Simulation summary

| Crystal | Case | Theory | Remark | Shortest In-In bond length in the cluster [Å] | Nearest-neighbour distance to surface P [Å] | Bader net charge on the supported cluster (positive = electron-deficient) [e] | net Hirshfeld spin moment of the cluster [Bohr magnetons] | Cluster adhesion energy referenced to the unrelaxed gas-phase cluster in its supported shape (positive means bound) [eV] |
|---|---|---|---|---|---|---|---|---|
| a 4-atom In cluster on bare InP(110) | lowest heaped or upright form | r2SCAN+rVV10 | the heaped form may be barely stable, or a saddle | 3.13 | 2.71 | 1.10 | 0.0 | 4.08 |